First-principles data

Ir2Co3 [No. 139], (110) face, 3.7 Å thick film by HSE06 => density of states within about 0.2 eV of the Fermi level 0.380 states/eV per atom, spin polarisation near the Fermi level -8.53 %, largest spin moment on one atom 2.198 μB
MgLa2Sn8 [No. 123], neutral tin vacancy (V_Sn) (site 2 of 3), 33-site supercell, all Δμ = 0 relative to the elemental phases by optB88-vdW (remark: doubtful: it includes the strain energy of another functional's geometry) => formation energy 1.06 eV
MoCo3Si5 [No. 119], nickel-for-cobalt substitution (Ni_Co) (next to 8 Si), 1/12 substitution by N12 => substitution energy 0.19 eV
Pb4SSe3 [No. 12], (010) face, 10.7 Å thick film by r2SCAN => mean distance to the nearest neighbour 2.852 Å, distance between the film's outermost nuclei 8.618 Å, shortest distance between two atoms 2.595 Å
MgRuNiGa [F-43m], neutral Ni-on-Ru antisite, 32-atom cell, from the pure elements by r2SCAN => formation energy -0.45 eV
La2Zn5Al3 [No. 115], neutral carbon interstitial (C_i), 30-site supercell, all Δμ = 0 relative to the elemental phases by BLYP (remark: doubtful: it includes the strain energy of another functional's geometry) => formation energy 1.30 eV
Ga3NAsSb [No. 44], (010) face, 7.8 Å thick film by r2SCAN+SOC => surface energy 0.36 J/m2
TiV2Si6 [No. 21], (001) face, 6.4 Å thick film by LDA => work function 4.37 eV
Zr3N [R-3c], (10-10) surface, 8.1 Å film by HSEsol => work function 3.07 eV
Hf4Zr3Ti3Cu2 [R-3m] by r2SCAN => formation energy 0.09 eV/atom
Cd3Hg3Se2Te4 [No. 1], arsenic-for-tellurium substitution (As_Te) (4-fold site), 1/8 substitution by PET-OMAD-S (machine-learned potential) => substitution energy 0.91 eV
MgSc3In [No. 63], (110) face, 9.1 Å thick film by BEEF-vdW => density of states within about 0.2 eV of the Fermi level 1.559 states/eV per atom
Cd2Hg2STe3 [R3m], (11-20) surface, 11.2 Å film by PBEsol+D3(BJ) => calculated band gap 0.89 eV
Tl2GeF6 [No. 225], (110) face, 6.0 Å thick film by HSE06 => electron affinity 2.47 eV
LaY5AsP5 [No. 1] by PBEsol => formation energy -1.64 eV/atom
RbAlPH [No. 186], (11-20) face, 9.9 Å thick film by HLE17 => electron affinity 1.93 eV
tau-Co23B6, lithium-for-cobalt substitution (Li_Co) (next to 3 B), 1/23 substitution by PBEsol => density of states within about 0.4 eV of the Fermi level 1.051 states/eV per atom, spin polarisation near the Fermi level -51.36 %, net spin moment of the cell 26.04 μB, largest spin moment on one atom 1.951 μB
CrIr4 [No. 87], (001) face, 3.8 Å thick film by r2SCAN+rVV10 (remark: doubtful) => density of states within about 0.2 eV of the Fermi level 1.270 states/eV per atom, spin polarisation near the Fermi level 29.23 %, largest spin moment on one atom 3.420 μB
W2GeSi3 [P21/m], Sb substituting for Ge, 1 in 4 by rMS-RPBEl => density of states within about 0.4 eV of the Fermi level 0.181 states/eV per atom
Bi2Ge2O7 [No. 12], (110) face, 11.3 Å thick film by HSE12 => calculated band gap 3.82 eV
Ca2AuBi [Fm-3m], (110) surface, 10.6 Å film by LDA (remark: doubtful: the gap is so narrow that the bands may be crossed or inverted) => calculated band gap 0.13 eV
Co3Ni5 [No. 25] by optPBE-vdW => density of states within about 0.4 eV of the Fermi level 1.265 states/eV per atom, spin polarisation near the Fermi level -65.66 %, largest spin moment on one atom 1.675 μB
hexagonal Gd2O3 [No. 164] by PBEsol+SOC (remark: doubtful) => largest spin moment on one atom 6.736 μB, largest orbital moment on one atom, in size 0.016 μB
TaV3Ga2C2 [No. 156] by PBEsol => formation energy -0.58 eV/atom